AgInSe2 (silver indium diselenide) (#166), substitutional Be impurity at the In site (Be_In), sublattice concentration 1/7
functional: hybrid DFT (HSE06)
remark: doubtful: it includes the strain energy of another functional's geometry
substitution energy: 0.89 eV

Mo9Pt2Ag intermetallic (#10), substitutional W impurity at the Mo site (W_Mo) (site 2 of 4), sublattice concentration 1/18
functional: DFT (r2SCAN)
substitution energy: 0.17 eV

copper mercury tin telluride Cu2HgSnTe4 (#121), substitutional Pd impurity at the Hg site (Pd_Hg), sublattice concentration 1/4
functional: DFT (r2SCAN)
substitution energy: 0.24 eV

yttrium ruthenium rhodium carbide YRuRh2C (#65), substitutional Co impurity at the Rh site (Co_Rh), sublattice concentration 1/12
functional: DFT-PBEsol
substitution energy: 0.57 eV

MgCo4Ga3 intermetallic (#166), substitutional Si impurity at the Ga site (Si_Ga) (8-fold site), sublattice concentration 1/12
functional: hybrid DFT (HSE06)
substitution energy: -0.74 eV

strontium bismuth oxide SrBi2O6 (#162), substitutional Mg impurity at the Bi site (Mg_Bi), sublattice concentration 1/6
functional: WC
remark: doubtful: it includes the strain energy of another functional's geometry
substitution energy: 1.32 eV

spinel zinc gallate (#227), substitutional Sc impurity at the Ga site (Sc_Ga), sublattice concentration 1/8
functional: GAM
substitution energy: -2.95 eV

β-gallium(II) sulfide, substitutional Si impurity at the S site (Si_S), sublattice concentration 1/16
functional: rVV10
substitution energy: 3.30 eV

cinnabar cadmium telluride (#152), substitutional Ca impurity at the Cd site (Ca_Cd), sublattice concentration 1/12
functional: hybrid DFT (HSE06)
substitution energy: -2.09 eV

PtCoO2 (R-3m), Si substituting for Co, 1 in 7
functional: hybrid DFT (HSE06)
remark: doubtful: it includes the strain energy of another functional's geometry
substitution energy: -2.40 eV

AgCuIn4 intermetallic (#66), substitutional Pd impurity at the Cu site (Pd_Cu), sublattice concentration 1/6
functional: hybrid DFT (HSE06)
remark: doubtful
substitution energy: -1.52 eV

La9ScSn2 (P4/mmm), In substituting for Sn, 1 in 4
functional: r²SCAN+SOC
substitution energy: 0.58 eV